Calculated properties

gas-phase bond fission of ReO$_{2}$ yielding ReO + O by PBE0-D3(BJ)//ωB97X-D3(BJ) (remark: not checked against measurements; a ground state's spin is unsure; lacks the spin-orbit correction) -> bond dissociation energy at 0 K 6.86 eV
the gas-phase dissociation Ga(GeH3)Cl2 → Ga(GeH3)Cl + Cl by r²SCAN-D4//ωB97X-D3(BJ) (remark: not checked against measurements) -> bond dissociation energy at 0 K 4.21 eV
gas-phase bond fission of AsHF$_{2}$ yielding AsHF + F by ωB97M-V//ωB97X-D3(BJ) (remark: not checked against measurements) -> bond dissociation energy at 0 K 4.61 eV
gas-phase dissociation AuMe3(PMe3) → AuMe2(PMe3) + CH3 by ωB97M-V//ωB97X-D3(BJ) (remark: not checked against measurements) -> bond dissociation energy at 0 K 2.48 eV
gas-phase dissociation TiCl2(NMe2) → TiCl(NMe2) + Cl by CCSD(T)//ωB97X-D3(BJ) (remark: not checked against measurements) -> bond dissociation energy at 0 K 5.03 eV
dissociation of gaseous MoF$_{2}$(OH) into MoF$_{2}$ and OH by B2GP-PLYP-D3(BJ)//ωB97X-D3(BJ) (remark: not checked against measurements) -> bond dissociation energy at 0 K 4.46 eV
gas-phase bond fission of RhI(CO)$_{2}$ yielding Rh(CO)$_{2}$ + I by PBE0-D3(BJ)//ωB97X-D3(BJ) (remark: not checked against measurements) -> bond dissociation energy at 0 K 2.67 eV
gas-phase dissociation BH2(OtBu) → BH(OtBu) + H by PBE0-D3(BJ)//ωB97X-D3(BJ) (remark: not checked against measurements) -> bond dissociation energy at 0 K 4.19 eV
gas-phase dissociation Cu(OMe)2 → Cu(OMe) + OCH3 by CCSD(T)//ωB97X-D3(BJ) (remark: not checked against measurements) -> bond dissociation energy at 0 K 2.56 eV
gas-phase dissociation Mg(OEt) → Mg + OEt by r²SCAN-D4//ωB97X-D3(BJ) (remark: not checked against measurements; a structure keeps a stray imaginary mode) -> bond dissociation energy at 0 K 2.55 eV
the gas-phase dissociation Ru(allyl)(cod) → Ru(allyl) + cod, cod: 1,5-cyclooctadiene by ωB97M-V//ωB97X-D3(BJ) (remark: not checked against measurements) -> bond dissociation energy at 0 K 2.93 eV
the gas-phase dissociation Be(OH)2 → Be(OH) + OH by CCSD(T)//ωB97X-D3(BJ) (remark: not checked against measurements) -> bond dissociation energy at 0 K 5.98 eV
gas-phase dissociation NbMe4 → NbMe3 + CH3 by PBE0-D3(BJ)//ωB97X-D3(BJ) (remark: not checked against measurements) -> bond dissociation energy at 0 K 2.83 eV
gas-phase bond fission of SiFI$_{2}$ yielding SiFI + I by CCSD(T)//ωB97X-D3(BJ) (remark: not checked against measurements) -> bond dissociation energy at 0 K 1.31 eV
gas-phase bond fission of SiHBr$_{3}$ yielding SiHBr$_{2}$ + Br by B2GP-PLYP-D3(BJ)//ωB97X-D3(BJ) (remark: not checked against measurements) -> bond dissociation energy at 0 K 3.83 eV
gas-phase dissociation SiHMe2 → SiMe2 + H by CCSD(T)//ωB97X-D3(BJ) (remark: not checked against measurements) -> bond dissociation energy at 0 K 2.78 eV
gas-phase dissociation Al(OMe)2 → Al(OMe) + OCH3 by r²SCAN-D4//ωB97X-D3(BJ) (remark: not checked against measurements) -> bond dissociation energy at 0 K 2.79 eV
gas-phase dissociation Ni(CO)2(SMe2) → Ni(CO)2 + Me2S by B2GP-PLYP-D3(BJ)//ωB97X-D3(BJ) (remark: not checked against measurements) -> bond dissociation energy at 0 K 1.48 eV
gas-phase dissociation Ti(allyl)Cl3 → Ti(allyl)Cl2 + Cl by PBE0-D3(BJ)//ωB97X-D3(BJ) (remark: not checked against measurements) -> bond dissociation energy at 0 K 3.44 eV
gas-phase dissociation c-C4HF7 → c-C4F7 + H, parent molecule: heptafluorocyclobutane by r²SCAN-D4//ωB97X-D3(BJ) (remark: not checked against measurements) -> bond dissociation energy at 0 K 3.95 eV
gas-phase bond fission of CBr$_{2}$I yielding CBrI + Br by r²SCAN-D4//ωB97X-D3(BJ) (remark: not checked against measurements) -> bond dissociation energy at 0 K 2.53 eV
gas-phase bond fission of NbOF$_{2}$ yielding NbOF + F by ωB97M-V//ωB97X-D3(BJ) (remark: not checked against measurements) -> bond dissociation energy at 0 K 6.36 eV
gas-phase bond fission of SiH$_{2}$F$_{2}$ yielding SiHF$_{2}$ + H by ωB97M-V//ωB97X-D3(BJ) (remark: not checked against measurements) -> bond dissociation energy at 0 K 4.09 eV
gas-phase dissociation Co(MeCp)2 → Co(MeCp) + MeCp by PBE0-D3(BJ)//ωB97X-D3(BJ) (remark: not checked against measurements) -> bond dissociation energy at 0 K 3.59 eV